Calculated properties

We ran RPBE on a (10-10)-oriented surface of kappa-phase Hf9Mo4Ge and found that its ΔE_O (RPBE) is -3.25 eV.

When the (001) surface of MgMn2O4 (space group I41/amd) is calculated with RPBE, the ΔE_O (RPBE) is 1.77 eV.

When the (100) surface of Pd4Cu3Ge (space group I4/mmm) is calculated with RPBE, the ΔE_O (RPBE) is 1.15 eV, the ΔE_CO* (RPBE) is -0.97 eV and the relative adsorption energy E_ad(O) − E_ad(CO) at the RPBE level is 2.12 eV.

We ran RPBE on a (01-12)-oriented surface of PdRhO2 (space group R-3m) and found that its ΔE_O (RPBE) is 2.26 eV, its ΔE_Cl (RPBE) is -0.40 eV and its oxygen adsorption energy minus chlorine adsorption energy calculated with the RPBE functional is 2.67 eV.

We ran RPBE on a (010)-oriented surface of Mg2Rh3Si (space group Cmmm) and found that its ΔE_O (RPBE) is -0.21 eV, its ΔE_CO* (RPBE) is -1.95 eV and its relative adsorption energy E_ad(O) − E_ad(CO) at the RPBE level is 1.741 eV.

When a (10-12)-oriented surface of LiHfSe2 (space group P-3m1) (slab: large) is calculated with RPBE, the ΔE_O (RPBE) is -0.82 eV, the ΔE_SH* (RPBE) is -0.91 eV and the relative adsorption energy E_ad(O) − E_ad(SH) at the RPBE level is 0.09 eV.

When a (103)-oriented surface of TaAu5 (space group P4/mmm) (slab: large) is calculated with RPBE, the ΔE_O (RPBE) is -1.151 eV.

When a (001)-oriented surface of HfTa4Mo5 (space group P4/mmm) is calculated with RPBE, the ΔE_O (RPBE) is -2.504 eV.

When a (0001)-oriented surface of kagome Fe3Sn2 is calculated with RPBE, the ΔE_O (RPBE) is -0.11 eV, the ΔE_CO* (RPBE) is -1.28 eV and the relative adsorption energy E_ad(O) − E_ad(CO) at the RPBE level is 1.17 eV.

We ran RPBE on the (110) surface of Fe4Co (space group I4/mmm) and found that its ΔE_O (RPBE) is -0.67 eV, its ΔE_C (RPBE) is 1.25 eV and its carbon adsorption energy minus oxygen adsorption energy calculated with the RPBE functional is 1.92 eV.

When the (221) surface of Fe3Ir5 (space group Cmmm) is calculated with RPBE, the ΔE_O (RPBE) is 0.11 eV, the ΔE_CO* (RPBE) is -1.95 eV and the relative adsorption energy E_ad(O) − E_ad(CO) at the RPBE level is 2.06 eV.

When Er2Cu3Si (space group Pmm2) is calculated with RPBE, the ΔE_O (RPBE) is -2.16 eV, the ΔE_CO* (RPBE) is -1.11 eV and the relative adsorption energy E_ad(O) − E_ad(CO) at the RPBE level is -1.04 eV.

When a (10-12)-oriented surface of BaPdZn (space group P63/mmc) is calculated with RPBE, the ΔE_O (RPBE) is -1.15 eV.

When a (010)-oriented surface of ScGe (scandium monogermanide) (space group Cmcm) is calculated with RPBE, the ΔE_O (RPBE) is -1.27 eV.

When the (102) surface of GdNi2Sn2 (space group P4/nmm) (slab: large) is calculated with RPBE, the ΔE_O (RPBE) is -1.778 eV.

When a (101)-oriented surface of YCoSn (space group Pnma) is calculated with RPBE, the ΔE_O (RPBE) is -1.884 eV.